Simulation summary

| Formula | Theory | Remark | Dielectric constant κ (static) |
|---|---|---|---|
| melt-quenched amorphous Si17.5La13.6P3.8O65 | r²SCAN | a learned potential made the glass | 11.1 |
| melt-quenched amorphous La28.1Zr9.9O62 | r²SCAN | a learned potential made the glass | 26.7 |
| melt-quenched amorphous antimony-selenium-sulfur (39 at.% Sb, 27 at.% Se and 34 at.% S) | r²SCAN | a learned potential made the glass | 19.9 |
| melt-quenched amorphous germanium-phosphorus-tellurium-selenium (20 at.% Ge, 10 at.% P, 18 at.% Te and 52 at.% Se) | r²SCAN | a learned potential made the glass | 10.2 |
| melt-quenched amorphous Ge2As3Te5 | r²SCAN | a learned potential made the glass | 20.6 |
| melt-quenched amorphous La35.8Zr3.5O60.7 | r²SCAN | a learned potential made the glass | 26.2 |
| melt-quenched amorphous germanium-antimony-selenium (25 at.% Ge, 15 at.% Sb and 60 at.% Se) | r²SCAN | a learned potential made the glass | 14.7 |
| melt-quenched amorphous Zr18Ti11.3Ba6O64.7 | r²SCAN | a learned potential made the glass | 21.5 |
| melt-quenched amorphous Ti20Pb16Ba4O60 | r²SCAN | a learned potential made the glass | 24.3 |
| melt-quenched amorphous germanium-antimony-tellurium-selenium (11 at.% Ge, 29 at.% Sb, 15 at.% Te and 45 at.% Se) | r²SCAN | a learned potential made the glass | 23.0 |
| melt-quenched amorphous Ti27.7Bi4.4Nb1.7O66.2 | r²SCAN | a learned potential made the glass | 33.5 |
| melt-quenched amorphous Si30.8B10.3O22.4N36.5 | r²SCAN | a learned potential made the glass | 6.02 |